LDA predicts that a sheet of Hf2PSe2 [R-3m] (1 layer) has a calculated band gap of 0.00 eV.
HSE06 gives rhombohedral BiSb [R3m] (remark: doubtful: the gap is so narrow that the bands may be crossed or inverted) a calculated band gap of 0.06 eV.
HSE06 predicts that rhombohedral Li3CuCl4 [R3m] has a calculated band gap of 3.66 eV.
r2SCAN gives Cs2ThIBr5 [I4mm] a calculated band gap of 4.03 eV.
HSE06 gives orthorhombic Cu5In [Cmmm] a calculated band gap of 0.00 eV.
HSE12s gives a (001) slab of monoclinic BeP2 [P2_1/c] (10.3 Å thick film) a calculated band gap of 0.75 eV.
PBEsol predicts that the (101) surface of Ca2Mg3La [P4/mmm] (11.1 Å film) has a calculated band gap of 0.00 eV.
vdW-DF gives tetragonal TiNiSi2 [P4/nmm] a calculated band gap of 0.00 eV.
LDA predicts that the (11-20) surface of Zr3Ta2AlC2 [P3m1] (4.7 Å film) has a calculated band gap of 0.00 eV.
PBEsol+DMFT predicts that a (10-10) slab of hexagonal FeB2 [P6_3/mmc] (9.6 Å thick film) has a calculated band gap of 0.00 eV.
N12 predicts that a (010) slab of orthorhombic ordered LaGa0.5Al2.5 [Amm2] (9.9 Å thick film) has a calculated band gap of 0.00 eV.
PBEsol predicts that the (010) surface of MnCr2WO8 [Cmmm] (9.6 Å film) (remark: not the ground state) has a calculated band gap of 0.00 eV.
HSEsol predicts that the (110) surface of BaCaZnAs2 [Cmc21] (16.7 Å film) has a calculated band gap of 1.37 eV.
PBEsol predicts that MoPO4F [C2/c] has a calculated band gap of 0.00 eV.
HSE06 gives triclinic RbCdBiBrCl5 [P1] a calculated band gap of 4.87 eV.
HSE06 predicts that a (10-10) slab of rhombohedral Pd2NiAu [R-3m] (4.8 Å thick film) has a calculated band gap of 0.00 eV.
HSE06 gives a (10-10) slab of rhombohedral Sc4Pd2AuGa [R-3m] (6.7 Å thick film) a calculated band gap of 0.00 eV.
r2SCAN gives a (110) slab of cubic NaTl2AlF6 [Fm-3m] (8.8 Å thick film) a calculated band gap of 4.48 eV.
MVS gives a (110) slab of tetragonal Sr2PdAg [P4/mmm] (5.3 Å thick film) a calculated band gap of 0.00 eV.
HSE06 gives a (100) slab of tetragonal Hf2TiCrN4 [I-4m2] (6.6 Å thick film) a calculated band gap of 0.00 eV.
HSEsol gives LaPd2Rh2Hg [Imm2] a calculated band gap of 0.00 eV.
HSE06 gives the (001) surface of Hf2Sb [I4/mmm] (18.9 Å film) a calculated band gap of 0.00 eV.
N12 predicts that the (010) surface of Tl2Cu2HfS4 [C2/m] (7.4 Å film) has a calculated band gap of 1.62 eV.
HSE06 predicts that the (100) surface of Zr2ZnAl [I4/mmm] (8.6 Å film) has a calculated band gap of 0.00 eV.
LDA predicts that a (010) slab of orthorhombic CaZrO3 [Cmcm] (15.5 Å thick film) has a calculated band gap of 1.90 eV.
HSEsol+SOC gives a (100) slab of orthorhombic LaZnAl [Imm2] (9.2 Å thick film) a calculated band gap of 0.00 eV.
HSE06 predicts that Zr2Ti4TaMoGe4 [I4mm] has a calculated band gap of 0.00 eV.
HISS predicts that monoclinic Ni6AlCu [C2/m] has a calculated band gap of 0.00 eV.
HSE06 predicts that a (001) slab of barite (BaSO4) (10.7 Å thick film) has a calculated band gap of 6.79 eV.
HSE06 gives Y6PbGeC2 [Fm-3m] a calculated band gap of 0.00 eV.
HSE06 gives a (111) slab of cubic K2VBr6 [Fm-3m] (17.6 Å thick film) (remark: doubtful) a calculated band gap of 1.61 eV.
optB86b-vdW gives orthorhombic Ni7PdCu4Sn4 [Pmmm] a calculated band gap of 0.00 eV.